Computed values

## charge-compensated La/Ge co-doped polar orthorhombic Hf$_{0.5}$Zr$_{0.5}$O$_{2}$ (Pca2_1) with La on 6.25% and Ge on 3.12% of cation sites and vacancies on 1.56% of O sites, fully relaxed Zr$_{15}$Hf$_{14}$La$_{2}$GeO$_{63}$ supercell, one special quasi-random structure
LDA results
remark: not checked against measurements
mean optical permittivity: 5.25

## tetragonal (P42/nmc) ZrO2 with La on 12.5% of the cation sites and compensating vacancies on 3.12% of the O sites, with the dopants filling adjacent cation planes in turn, normal to the polar phase's c axis, stress-free, Zr28La4O62 cell
PBEsol results
remark: not checked against measurements; the tetragonal cell is distorted, and is tetragonal only on average
mean optical permittivity: 5.44

## Er-substituted polar orthorhombic HfO$_{2}$ with Er on 18.8% of cation sites and 4.69% of the O sites vacant to compensate it, fully relaxed Hf$_{26}$Er$_{6}$O$_{61}$ supercell, one special quasi-random structure
r²SCAN results
remark: not checked against measurements; the polar phase is strongly distorted
mean optical permittivity: 4.53

## charge-compensated Y/Ce co-doped polar orthorhombic ZrO$_{2}$ (Pca2_1) with Y on 12.5% and Ce on 6.25% of cation sites and vacancies on 3.12% of O sites, fully relaxed Zr$_{26}$Y$_{4}$Ce$_{2}$O$_{62}$ supercell, one special quasi-random structure
PBEsol results
remark: not checked against measurements; the polar phase is strongly distorted
mean optical permittivity: 5.48

## charge-compensated W-doped monoclinic HfO$_{2}$ (P21/c) with W on 6.25% of the metal sites and metal vacancies on 3.12% of the metal sites, fully relaxed Hf$_{29}$W$_{2}$O$_{64}$ supercell, one special quasi-random structure
HSE06 results
remark: not checked against measurements
mean optical permittivity: 4.34

## tetragonal (P42/nmc) HfO2 with N on 3.12% of the anion sites and compensating vacancies on 1.56% of the O sites, stress-free, Hf32O61N2 cell
LDA results
remark: not checked against measurements
mean optical permittivity: 5.33

## tetragonal (P42/nmc) HfO2 with Gd on 12.5% of the cation sites and compensating vacancies on 3.12% of the O sites, clamped to the polar phase's (111) plane at +2% biaxial strain, in its own lowest orientation, one quasi-random Hf28Gd4O62 cell
LDA results
remark: not checked against measurements; the tetragonal cell is distorted, and is tetragonal only on average
mean optical permittivity: 5.05

## tetragonal (P42/nmc) HfO2 with Mg on 6.25% of the cation sites and Ta on 12.5% of the cation sites, stress-free, one quasi-random Hf26Ta4Mg2O64 cell
r²SCAN+rVV10 results
remark: not checked against measurements; the tetragonal cell is distorted, and is tetragonal only on average
mean optical permittivity: 4.78